| Crystal | System | Functional | Remark | Result |
|---|---|---|---|---|
| silicon (100) surface, 2×1 dimer reconstruction, with one hydrogen atom on each dimer atom | reaction Ru(C6H6)(chd) → RuC12H14(H)* (in which its Ru-C bond parts, with what it took from the surface in brackets; Ru(C6H6)(chd) = (benzene)(1,3-cyclohexadiene)ruthenium), 1.18 nm² cell, gas at 10 Pa | transition-state theory on optB88-vdW//r²SCAN+rVV10 | r2SCAN+rVV10 missed its lab check on sticking probabilities; a lower path may exist; the product can fall back, so it assumes a further step that takes 1 s; with estimated vibrations | log10 of the net rate per site in s⁻¹, ignoring competing reactions (150 °C) -8.7; log10 of the net rate per site in s⁻¹, ignoring competing reactions (250 °C) -9.9; log10 of the net rate per site in s⁻¹, ignoring competing reactions (350 °C) -10.7; log10 of the net rate per site in s⁻¹, ignoring competing reactions (450 °C) -11.3 |
| reaction Ni(EtCp)2* + H* → Ni(EtCp)* + EtCpH* on Ni/Si-terminated NiSi(111) | EtCpH: 1-ethylcyclopentadiene | RPBE//rev-vdW-DF2 | this method puts whole depositions too far uphill | reaction energy (each species adsorbed separately) -1.59 eV |